DFT results

Zr2FeIn (P4/mmm)
functional: r²SCAN + spin-orbit coupling
orbital moments (spins along c, Zr): -0.015 μB
orbital moments (spins along c, Fe): 0.039 μB
orbital moments (spins along a, Zr): -0.019 μB
orbital moments (spins along a, Fe): 0.042 μB

GaCo4Fe2Si (R-3m)
functional: r²SCAN + spin-orbit coupling
orbital moments (spins along c, Fe): 0.044 μB
orbital moments (spins along c, Si): -0.003 μB
orbital moments (spins along a, Fe): 0.043 μB
orbital moments (spins along a, Si): -0.003 μB

FeCoS4 (P2_1/c)
functional: r²SCAN + spin-orbit coupling
orbital moments (spins along [1 0 0.28], Co): 0.034 μB
orbital moments (spins along [1 0 0.28], Fe): 0.002 μB
orbital moments (spins along b, Co): 0.035 μB

RhPt2 (I4/mmm)
functional: r²SCAN + spin-orbit coupling
orbital moments (spins along c, Rh): 0.053 μB
orbital moments (spins along c, Pt): 0.078 μB
orbital moments (spins along a, Rh): 0.042 μB
orbital moments (spins along a, Pt): 0.077 μB

MnGeO4 (Cmmm)
functional: r²SCAN + spin-orbit coupling
orbital moments (spins along c, Mn): -0.015 μB
orbital moments (spins along b, Mn): -0.016 μB

CuNi9Hf2 (P4/mmm)
functional: r²SCAN + spin-orbit coupling
orbital moments (spins along [110], Hf): -0.002 μB
orbital moments (spins along [110], Cu): 0.002 μB

RhCo3 (P6_3/mmc)
functional: r²SCAN + spin-orbit coupling
orbital moments (spins along c, Rh): 0.059 μB
orbital moments (spins along a, Rh): 0.058 μB

Cu3CoTi8 (P4/mmm)
functional: r²SCAN + spin-orbit coupling
orbital moments (spins along c, Co): 0.037 μB
orbital moments (spins along a, Co): 0.039 μB